Calculated properties

Within RPBE//r²SCAN+rVV10, the removal of one surface atom as SiBr4(g) on initially bare Si(100), with buckled dimers (p(2×2)), after adsorbing 6.8 HBr per nm² (1.18 nm² cell) (remark: not checked against measurements; a rebuilt layer, which a real surface needn't reach; an upper bound) is found to have a ΔE_rem (minimum over sites found, any ligands supplied by the surface) of 1.17 eV.
a near-interface N dangling bond back-bonded to three Ga for SiO2 on polar Al0.25Ga0.75N faces (1.0 Å into the Al0.25Ga0.75N from interface 2, the N face, (000-1), of Al0.25Ga0.75N against SiO2, total charge 0, reaction: N• + H2 → N-H + H) was studied in DFT-HSE06 (remark: one path at one site in one model; not checked against measurements), where its energy of the initial state with respect to the neutral dangling bond plus free H2 equals 0.79 eV, its transition-state energy relative to the isolated neutral dangling bond and gas-phase H2 equals 1.18 eV, its EFS relative to neutral DB + H2(g) equals 0.20 eV and its ΔE(∞), reactants and products each at infinite separation equals -0.11 eV.
Within rev-vdW-DF2, scission of a ring bond in cyclo[CCHCHCHCH]*, yielding CHCHCHCHC*, on Ru(0001) (remark: not checked against measurements) is found to have a reaction energy E_rxn, non-interacting separate adsorbates of -0.91 eV.
O vacancy in amorphous Ga–Zn–O with a cation ratio Ga:Zn of 2:1 (168-atom sample no. 1) was studied in DFT-r2SCAN (remark: a learned potential made the glass; not checked against measurements), where its mean energy over all O sites relative to the most stable form found, charge +2, each only locally relaxed equals 2.31 eV and its standard deviation of the energy over all O sites at charge +2, each only locally relaxed equals 0.92 eV.
Within CCSD(T)//ωB97X-D3(BJ), the gas-phase dissociation FeOF → FeF + O (remark: not checked against measurements; some of this molecule's thresholds have a large triples correction; a ground state's spin is unsure) is found to have a bond dissociation energy (BDE) at 0 K of 4.61 eV.
An O atom (bonded to 1 In, 1 Ga and 1 Zn; 3.87 Å from the defect) at an O vacancy holding two H (charge +2; as one H on metal and a hydroxyl; the missing O was bonded to 2 Ga and 1 Zn; nearest metals Ga at 1.9 Å, Ga at 1.9 Å, Zn at 2.6 Å, In at 3.6 Å and Ga at 3.8 Å) in amorphous InGaZnO4 with a low mass density of 5.24 g cm⁻³ was studied in HSE06 on r²SCAN geometries (remark: such values missed their lab check; a learned potential made the glass), where its ¹⁷O C_Q equals 5.37 MHz.
an Pd adatom on Pd(100) was studied in RPBE (remark: the same calculation in r2SCAN+rVV10 missed its lab check on metal adatoms; the slab's magnetism may be an artefact), where its adatom adsorption energy, E_ads = E(slab+atom) − E(slab) − E(atom) equals -2.627 eV.
gaseous IF2⁺ (singlet, cation of: iodine difluoride) was studied in ωB97X-D3(BJ), where its Hirshfeld charge of the iodine atom equals 1.08 e and its Hirshfeld charge per F atom equals -0.04 e.
a single gas-phase pair of neutral Ga and Tc atoms (lowest electronic state found, relative to the separate atoms) was studied in scalar-relativistic Hartree-Fock (remark: not checked against measurements), where its V(r = 1.3 Å) equals 43.04 eV, its V(r = 1.4 Å) equals 28.18 eV, its V(r = 1.5 Å) equals 18.50 eV, its V(r = 1.6 Å) equals 12.15 eV, its V(r = 1.8 Å) equals 5.168 eV and its V(r = 2 Å) equals 2.091 eV.
Within DFT-r2SCAN, ZrB2 in P6/mmm (AlB2-type structure, in shear on (0001) along [2-1-10], other stresses relaxed) is found to have a shear modulus G at small strain of 257 GPa.
Within scalar-relativistic MP2, a single gas-phase pair of neutral Ar and Cu atoms (lowest electronic state found, classical scattering by the repulsive part of the potential, by centre-of-mass energy) (remark: not checked against measurements) is found to have a σMT(E = 100 eV) of 3.15 Å², a σMT(E = 300 eV) of 1.86 Å², a σMT(E = 1000 eV) of 0.989 Å² and a σMT(E = 3000 eV) of 0.476 Å².
Nb7B6C3 in Cmmm (r2SCAN structure, axes a < c < b) was studied in DFT-r2SCAN, where its ⟨vF⟩ equals 5.24 ×10⁵ m/s.
Within harmonic transition-state theory on r²SCAN+rVV10//rev-vdW-DF2, (CH3)3CNH* → (CH3)3CN* + H* on the Al-terminated Al3Ta(110) surface (remark: the same calculation in rev-vdW-DF2 missed its lab check on barriers) is found to have a log10 of the rate constant of the forward reaction in s⁻¹ at 200 °C of 1.3, a log10 of the rate constant of the forward reaction in s⁻¹ at 300 °C of 3.5, a log10 of the rate constant of the forward reaction in s⁻¹ at 400 °C of 4.9 and a log₁₀(k_−1/s⁻¹), reverse step, per site with θ = 1 for each reacting adsorbate, T = 300 °C of 5.6.
Within DFT-r2SCAN, the Σ3 (111)[1-10] symmetric tilt grain boundary in fcc Ir (pulled along its normal at 0 K with the lateral lattice held, 12-site bicrystal 2.7 Å across at its narrowest with boundaries 13 Å apart, 450 eV cutoff, strain counted from the clean bicrystal's length) is found to have a distance between the Ir-Ir neighbours that the load stretches most (at 0% strain) of 2.73 Å and a centre-to-nearest-nucleus radius of the biggest void at 0% elongation of 1.9 Å.
Cr on W's site in W in Im-3m was studied in DFT-r2SCAN (remark: the same calculation in PBEsol missed its lab check), where its Ω_rel equals -3.8 Å^3, its formation energy sensitivity to equibiaxial tensile strain in the (110) plane, ∂E_form/∂ε equals 90 meV/% and its slope of defect formation energy vs. axial tensile strain, uniaxial stress in the [100] direction equals 35 meV/%.
Within DFT-PBEsol, Ruddlesden-Popper Sr3Ti2O7 with 2 La for Sr and 2 Na for Sr in 2 formula units (lowest arrangement found, stress-free, space group Cc, the ideal Ruddlesden-Popper cell's axes a ≤ b, single domain at 0 K and fixed strain) (remark: the same calculation in r2SCAN+rVV10 missed its lab check; a very soft mode makes the permittivity uncertain along one axis; the cell is polar, so this may be a frozen ferroelectric's response) is found to have a lowest principal static k-value of 18.0, an intermediate principal value of the static permittivity tensor of 79.7 and a static dielectric constant κ along the highest-permittivity principal axis of 97.0.
the gas-phase reaction Al(CH3CH(CH3)O)(CH3)2 + cyclo[CH2SiH2CH2SiH2] → Al(CH2SiH2CH2SiH2CH3)(CH3CH(CH3)O)(CH3) (second reactant: a molecular model of a carbosilane ring of two Si; surface modeled: a low-k organosilicate) was studied in PW6B95-D3(BJ)//ωB97X-D3(BJ) (remark: not checked against measurements; another of the model's groups binds in the highest saddle, which may lie too low), where its ΔH‡(298 K) relative to separated reactants on the singlet surface equals 80.6 kJ mol⁻¹.
Within HSE06-D3//r²SCAN+rVV10, COS adsorbed on a β-Si3N4(0001) surface terminated with 6.0 NH2 nm⁻² and 6.0 NH nm⁻² (coverage 0.67 per nm², intact) (remark: not checked against measurements) is found to have an adsorption energy E_ads (negative = exothermic) of -0.30 eV.
Within DFT-r2SCAN, an O atom (neighbours Ga at 1.80 Å (which has 4 O), Ga at 1.89 Å (5 O), Ga at 1.94 Å (3 O); 3.1 Å from the defect) at an O vacancy holding one H (charge -1; as H on metal; the missing O was bonded to 2 Ga and 2 Zn; nearest metals Ga at 1.5 Å, Ga at 1.6 Å, Zn at 1.9 Å, Zn at 2.4 Å and Zn at 2.9 Å) in amorphous Ga-Zn oxide (Ga:Zn = 1:1) (remark: such values missed their lab check; a learned potential made the glass; metals trap two of the electrons, and in HSE06 such forms are almost never as stable as charge +1) is found to have a ¹⁷O C_Q of 5.19 MHz and a quadrupolar asymmetry parameter ηQ of 0.44.
gaseous Ta(SH)4 (name: tetrakis(sulfanyl)tantalum) was studied in r²SCAN-D4//ωB97X-D3(BJ) (remark: not checked against measurements; a ground state's spin is unsure), where its AEA equals 1.30 eV and its vertical detachment energy (VDE) of the anion equals 1.64 eV.
a 4-layer stack of MoSi2N4 in AbBcBbA BcCaCcB CaAbAaC AbBcBbA stacking (sites lettered from the bottom, anions in capitals) was studied in rev-vdW-DF2 with spin-orbit coupling (remark: not checked against measurements), where its CBM weight on layer 1 from the bottom equals 0.00 %, its CBM weight on layer 2 from the bottom equals 0.00 %, its CBM weight on layer 3 from the bottom equals 0.00 % and its CBM weight on layer 4 from the bottom equals 100 %.
Within transition-state theory on rev-vdW-DF2//r²SCAN+rVV10, HfCl4 adsorbed on a full inhibitor layer of trimethoxy(propyl)silane (bound by Si(nPr)(OMe)3 + H* → SiC5H13O2* + CH4O; 2.5 per nm²), less one molecule per cell, on a-HfO2 (6.7 OH/nm²) (1.19 nm² cell) (remark: not checked against measurements; one patch of a glass that a learned potential made; with estimated vibrations) is found to have an Arrhenius activation energy for molecular desorption (250 °C) of 1.48 eV, a log10(k_des/s⁻¹) for molecular desorption at 150 °C of 0.4, a log10(k_des/s⁻¹) for molecular desorption at 250 °C of 3.8 and a log10(k_des/s⁻¹) for molecular desorption at 350 °C of 6.1.
Within PBE0-D3(BJ)//ωB97X-D3(BJ), gaseous MoCl(NMe2) (name: chloro(dimethylamido)molybdenum) (remark: not checked against measurements; a ground state's spin is unsure) is found to have an AEA of 1.07 eV and a vertical detachment energy (VDE) of the anion of 1.39 eV.
The reaction O-SiMe3* + H2O → O-H* + SiMe3(OH) (inhibitor's displacement; following O-H* + SiMe3(NMe2) → O-SiMe3* + HNMe2; the grafted Si is bonded to one O of the surface) on hydroxylated (101) surface of α-cristobalite SiO2, 4.9 OH nm⁻², all single silanols (1.63 nm² cell) was studied in transition-state theory on ωB97M-V//r²SCAN+rVV10 with a CCSD(T) cluster correction (remark: not checked against measurements), where its log₁₀ of the first-order rate constant for reaction from the adsorbed state, in s⁻¹, at 300 °C equals -3.6 and its log₁₀ of the first-order rate constant for reaction from the adsorbed state, in s⁻¹, at 400 °C equals -1.3.
Within HSE06 on r²SCAN geometries, an O atom (bonded to 4 In at 2.18 to 2.31 Å) (the higher in coupling of 2 such) in non-crystalline In2O3 (defect-free, quenched sample 4) (remark: such values missed their lab check; a learned potential made the glass) is found to have a ¹⁷O C_Q of 3.15 MHz.
ruthenium in place of an titanium atom in amorphous TiSi (mean over sites) was studied in DFT-r2SCAN (remark: a learned potential made the glass), where its QB(Ru) equals -1.01 e, its Bader volume of Ru equals 18.9 Å^3, its Ru magnetic moment equals 0.0 Bohr magnetons and its shortest Ru–X distance (X = any atom) equals 2.39 Å.
CH3CH(CH3)CH3 adsorbed on the Al-terminated (110) surface of γ-TiAl was studied in optB88-vdW//rev-vdW-DF2 (remark: the same calculation in rev-vdW-DF2 missed its lab check), where its E_ads (negative if bound) equals -0.40 eV and its formation energy w.r.t. CH4(g) + H2(g) equals 1.50 eV.
Within detailed balance with unit sticking on r²SCAN+rVV10//rev-vdW-DF2, SiI3OC(CH3)(CHC(CH3)(O))(ads) on PtSi(011) with Si surface termination (axis convention b < a < c) (remark: the same calculation in rev-vdW-DF2 missed its lab check on binding energies; a lower, chelated state may have been missed) is found to have a log10(k_des/s⁻¹) at 200 °C of -13.6, a log10(k_des/s⁻¹) at 300 °C of -7.8 and a log10(k_des/s⁻¹) at 400 °C of -3.7.
perovskite LaLuO3 ((001) film at +3% biaxial strain, space group P21/m) was studied in DFT-PBEsol (remark: not checked against measurements), where its lowest optical phonon frequency at q = 0 (20-atom cell, no non-analytic correction) equals 69 cm⁻¹ and its highest optical phonon frequency at q = 0 (20-atom cell, no non-analytical correction) equals 630 cm⁻¹.
the gas-phase oxidative addition Mo(CH2CHCH2)Cp(CO) + HCl → MoH(CH2CHCH2)CpCl(CO) was studied in ωB97M-V//ωB97X-D3(BJ), where its κ_Eckart (highest TS, 100 °C) equals 1, its κ_Eckart (highest TS, 200 °C) equals 1, its κ_Eckart (highest TS, 300 °C) equals 1 and its κ_Eckart (highest TS, 400 °C) equals 1.
a stack of α-In2Se3-type In2S3 (fourfold side down), α-In2Se3-type In2S3 (fourfold side up) and α-In2Se3-type In2S3 (fourfold side down) (bottom to top) in AbBcA BcAaB AbBcA stacking (sites lettered from the bottom, anions in capitals) was studied in rev-vdW-DF2 with spin-orbit coupling (remark: not checked against measurements), where its energy of the top of the valence band measured from the vacuum level on the upper side, at 0.41 of the distance from Γ to K equals -7.042 eV, its VBM weight on layer 1 from the bottom equals 50 %, its VBM weight on layer 2 from the bottom equals 50 %, its VBM weight on layer 3 from the bottom equals 0.00 %, its E_CBM at Γ w.r.t. the vacuum above the top surface equals -6.311 eV and its CBM weight on layer 1 from the bottom equals 17 %.
rutile TiO2 with 2 La for Ti and 2 F for O in 8 formula units (lowest arrangement found, stress-free, space group P1) was studied in r²SCAN+rVV10 (remark: not checked against measurements; the rutile cell is partly reconstructed), where its O contribution to the valence band maximum equals 0.94, its CBM Ti fraction equals 0.91 and its CBM O fraction equals 0.07.